First-principles data

DFT-r2SCAN gives Zr₄AuS₈ (No. 216) a reflectance (450 nm) of 32 %, a reflectance (550 nm) of 39 %, a reflectance (633 nm) of 33 % and a reflectance (650 nm) of 32 %.

DFT-r2SCAN predicts that the 193Ir Mössbauer spectrum of In₂PtIr (No. 123) has an isomer shift against Ir metal (Ir) of -1.23 mm/s.

r2SCAN + SOC gives C₂₂H₂₆O₆S (No. 38) a valence spin splitting of 0.00 meV and a conduction spin splitting of 0.00 meV.

DFT-HSE06 gives VKI₄ (No. 2) a calculated least direct gap of 1.64 eV and a calculated band gap with spin-orbit coupling of 1.22 eV.

DFT-r2SCAN predicts that RuRb₂CsF₆ (No. 59) has an electrons per atom (filled shells, Cs 5p) of 5.9, a band centre from the valence band top (filled shells, Cs 5p) of -8.67 eV, an electrons per atom (filled shells, Rb 4p) of 6.0, a band centre from the valence band top (filled shells, Rb 4p) of -11.13 eV, an electrons per atom (filled shells, Ru 4d) of 6.0 and a band centre from the valence band top (filled shells, Ru 4d) of -2.39 eV.

DFT-r2SCAN predicts that SnAlAu₄Mg₂ (No. 166) has a states at the Fermi level per eV per atom of its element (Au 5d) of 0.063, a states at the Fermi level per eV per atom of its element (Al 3p) of 0.34, a states at the Fermi level per eV per atom of its element (Sn 5s) of 0.072 and a states at the Fermi level per eV per atom of its element (Sn 5p) of 0.43.

DFT-r2SCAN predicts that Pd8PtAl2 (C2/m) has an elastic constant (C46) of 8.5 GPa.

r2SCAN+rVV10 predicts that GaRhBa₂ (No. 160) has a nearest neighbours (Rh–Ga) of 2.53 Å, a nearest neighbours (Ba–Rh) of 3.34 Å and a nearest neighbours (Ba–Ga) of 3.35 Å.

r2SCAN+rVV10 shifted to the HSE06 gap predicts that Rb6MgS4 (P63mc) has an onset of direct absorption at 1 per μm of 3.17 eV, a calculated onset above band gap of 0.24 eV, an onset of direct absorption at 10 per μm of 4.04 eV, a direct absorption at 589 nm of 0.00 per μm and an efficiency of an ideal solar cell 0.5 μm thick by direct absorption of 2.8 %.

r2SCAN+rVV10 gives TlAgPbCl4 (P21/m) a mean Bader basin volume (Tl) of 30.9 Å³, a mean Bader basin volume (Ag) of 20.5 Å³, a mean Bader basin volume (Pb) of 23.3 Å³ and a mean Bader basin volume (Cl) of 28.8 Å³.

r2SCAN+U gives VTa₃O₈ (No. 8) a states at the Fermi level per eV per atom of its element (Ta 5d) of 0.30, a states at the Fermi level per eV per atom of its element (V 3d) of 0.038 and a states at the Fermi level per eV per atom of its element (O 2p) of 0.023.

DFT-r2SCAN gives RhCuCaF₆ (No. 102) a mean Bader basin volume (Ca) of 11.8 Å³, a mean Bader basin volume (Cu) of 11.2 Å³, a mean Bader basin volume (Rh) of 12.9 Å³ and a mean Bader basin volume (F) of 14.1 Å³.

r2SCAN+U predicts that Rh₃FeZn₂O₈ (No. 166) has a hole mass (in the ab plane) of 2.5 m_e and a hole mass (along c) of 3.0 m_e.

DFT-r2SCAN predicts that Ru₂LaGeSi (No. 107) (remark: metallic, and in good metals electrons carry most of the heat) has an electronic thermal conductivity by Wiedemann Franz at 300 K of 40 W/(m K), a bulk over shear modulus of 1.72, a longitudinal sound speed of 5.26 km/s, a transverse sound speed of 3.01 km/s, a mean sound speed of 3.35 km/s, a Debye temperature of 378 K and a minimum lattice thermal conductivity of 0.90 W/(m K).

r2SCAN+rVV10 predicts that CrAgBaTe₃ (No. 11) has a calculated least direct gap of 0.29 eV and a calculated band gap with spin-orbit coupling of 0.15 eV.

r2SCAN+U predicts that W₃UK₂O₁₂ (No. 166) has a nearest neighbours (W–O) of 1.92 Å, a nearest neighbours (U–O) of 2.17 Å and a nearest neighbours (K–O) of 2.80 Å.

DFT-r2SCAN predicts that the 193Ir Mössbauer spectrum of CuIr₅Ti₆ (No. 65) has a mean isomer shift against Ir metal of 1.55 mm/s.

DFT-r2SCAN gives Sn₂CuCoSc₂ (No. 156) a volume of 18.9 Å³/atom.

DFT-r2SCAN predicts that Sn₄Pd₆Ba (No. 187) has a mean Bader charge (Ba) of 1.25 e, a mean Bader charge (Pd) of -0.49 e and a mean Bader charge (Sn) of 0.41 e.

DFT-r2SCAN gives Mg₁₅Si (No. 187) a reflectance (450 nm) of 88 %, a reflectance (550 nm) of 88 %, a reflectance (633 nm) of 87 % and a reflectance (650 nm) of 87 %.

r2SCAN+rVV10 predicts that RbBr₂F (No. 123) has an electron density of states mass of 0.93 m_e, an effective density of conduction states at 300 K of 2.3e+19 per cm³, a distance to the next conduction band of 3.60 eV, a hole mass of 1.7 m_e, a hole density of states mass of 3.9 m_e and an effective density of valence states at 300 K of 2e+20 per cm³.

DFT-HSE06 gives AgInAlSe4 (I-4) a sizes of the largest moments within atomic spheres (Se) of 0.13 μB and a sizes of the largest moments within atomic spheres (Ag) of 0.12 μB.

DFT-r2SCAN predicts that AlIn₅Ti₄ (No. 83) has a nearest neighbours (In–Al) of 2.85 Å and a nearest neighbours (Ti–In) of 2.91 Å.

DFT-r2SCAN predicts that Al₂PdLaGe (No. 107) has a resistivity times mean free path along worst axis of 26.7 ×10⁻¹⁶ Ω m².